Computed values

Q: What does DFT-PBEsol give for In2P2Sr [#166]?
A: The c33 is 103.2 GPa, the c44 is 33.21 GPa, the ν_VRH is 0.240, the vL (polycrystal) is 4.595 km/s, the transverse wave speed cT in a polycrystalline solid is 2.687 km/s and the Debye temperature ΘD from the average sound velocity is 300.3 K.